{"formula": "löllingite (FeAs2)", "xc": "r²SCAN", "clamped-ion dielectric permittivity ε(∞)": 21.8, "ionic dielectric constant": 13.4, "refractive index n": 4.67, "birefringence Δn": 0.524, "R (below E_g)": 0.419, "electronic polarisability [Å³ per formula unit]": 9.39}
{"formula": "Sr3SbP", "sg": "Pnma", "xc": "r2SCAN and r2SCAN+rVV10", "ε(0)": 17.4}
{"formula": "NbP2", "sg": "C2/m", "case": "holes", "xc": "HSE06 + spin-orbit coupling", "absolute Seebeck coefficient S(T = 900 K) at doping level N = 1e+18 cm⁻³ [uV/K]": 5, "absolute Seebeck coefficient S(T = 900 K) at doping level N = 1e+19 cm⁻³ [uV/K]": 9, "absolute Seebeck coefficient S(T = 900 K) at doping level N = 1e+20 cm⁻³ [uV/K]": 42, "absolute Seebeck coefficient S(T = 900 K) at doping level N = 1e+21 cm⁻³ [uV/K]": 75}
{"formula": "Ba4SbAsO", "sg": "I4mm", "xc": "r2SCAN and r2SCAN+rVV10", "remark": "signs depend on the cell's orientation", "33 component of the linear electro-optic tensor r [pm/V]": -5.52, "51 component of the linear electro-optic tensor r [pm/V]": 4.38, "13 component of the linear electro-optic tensor r [pm/V]": 3.09}
{"formula": "EuIr2P2", "sg": "P3221", "xc": "r2SCAN and PBEsol+U", "highest longitudinal piezoelectric constant e [C/m2]": 0.87, "highest longitudinal piezoelectric charge constant d [pC/N]": 12.8, "maximum shear piezoelectric coefficient d [pC/N]": 27.1, "absolute value of the hydrostatic piezoelectric charge coefficient [pC/N]": 0.0, "effective g_33 along the optimum direction [mV m/N]": 30.7, "square of the maximum thickness-mode electromechanical coupling factor [%]": 1.0}
{"formula": "SrCuF4", "sg": "Cmc21", "xc": "r2SCAN and HSE06", "clamped-ion dielectric permittivity ε(∞)": 2.29, "ionic dielectric constant": 5.94, "refractive index n": 1.51, "birefringence Δn": 0.057, "R (below E_g)": 0.042, "electronic polarisability [Å³ per formula unit]": 5.88}
{"formula": "petedunnite (CaZnSi2O6)", "sg": "C2/c", "case": "T = 300 K", "xc": "r²SCAN", "frequency below which phonons contribute 50% of κ_L [cm^-1]": 85, "frequency below which phonons contribute 90% of κ_L [cm^-1]": 334}
{"formula": "Al(SeO4)F", "sg": "C2/c", "case": "T = 600 K", "xc": "r²SCAN", "cubic anharmonic force as a percentage of the harmonic force at classical thermal displacements": 20, "percent 4-phonon contribution to τ⁻¹ of heat-carrying phonons": 25, "percentage of lattice thermal conductivity from wave-like tunnelling": 22}
{"formula": "tetragonal zircon BiVO4", "sg": "I41/amd", "xc": "HSE06", "clamped-ion dielectric permittivity ε(∞)": 5.02, "refractive index n": 2.24, "birefringence Δn": 0.297, "R (below E_g)": 0.147, "electronic polarisability [Å³ per formula unit]": 11.7, "lab value": "BiVO4 (phase not stated): refractive index 2.45 (single crystal, at 670 nm, mean refractive index)"}
{"formula": "dolomite CaMg(CO3)2", "sg": "R-3", "xc": "r²SCAN", "clamped-ion dielectric permittivity ε(∞)": 2.66, "ionic dielectric constant": 4.82, "refractive index n": 1.63, "birefringence Δn": 0.172, "R (below E_g)": 0.057, "electronic polarisability [Å³ per formula unit]": 9.04, "lab value": "refractive index 1.6 (dolomite, powder, at 589 nm, average over orientations), size of the birefringence 0.179 (dolomite, at 589 nm, uniaxial negative)"}
{"formula": "CoNiSi4", "sg": "P4/mmm", "case": "Si 2p3/2 core level", "xc": "HSE06", "remark": "The crystal has few states at the Fermi level, so the lifted electron may raise that level in the supercell, and the energy with it. In r2SCAN such crystals' lines lay up to 0.8 eV above those with the electron taken out", "XPS binding energy referenced to E_F [eV]": 99.86}
{"formula": "Gd2Pd2O5", "sg": "P42/m", "case": "T = 300 K", "xc": "r²SCAN", "frequency below which phonons contribute 50% of κ_L [cm^-1]": 50, "frequency below which phonons contribute 90% of κ_L [cm^-1]": 164}
{"formula": "NpGe3", "sg": "Pm-3m", "xc": "r²SCAN", "Raman efficiency of the strongest peak [×10⁻⁹ per cm per sr]": 0, "Raman efficiency (total) [×10⁻⁹ per cm per sr]": 0}
{"formula": "Ga2MoO4(SeO3)2", "sg": "Pnma", "xc": "r²SCAN", "Ga root mean square displacement (1D RMSD) at 298 K [Å]": 0.080, "Mo root mean square displacement (1D RMSD) at 298 K [Å]": 0.085, "Se root mean square displacement (1D RMSD) at 298 K [Å]": 0.079, "O root mean square displacement (1D RMSD) at 298 K [Å]": 0.101}
{"formula": "AgPdMoO5", "sg": "C2/c", "xc": "r²SCAN", "remark": "has imaginary modes; without LO-TO splitting", "ω_max(Γ) [cm^-1]": 906}
{"formula": "Sr5Ge2N6", "sg": "C2/c", "xc": "r²SCAN", "c_v at 298 K [J/(g K)]": 0.400}